Computed values

crystal	symmetry	system	functional	result
Ba$_2$PdO$_3$(010) surface	Immm, no. 71	6.2 Å thick	r²SCAN+rVV10	near-Fermi-level density of states (DOS, window half-width ≈ 0.2 eV) 0.560 states/eV per atom
ordered Sn$_{0.5}$Si$_{0.5}$C	P3m1, no. 156	Al on the Si site (site 1 of 3), substitution level 1/9	DFT (PBEsol)	cell parameter a 3.333 Å; unit cell dimension c 16.42 Å; mean distance between the dopant and its 4 nearest neighbours 2.075 Å; change in cell volume per atom 0.744 %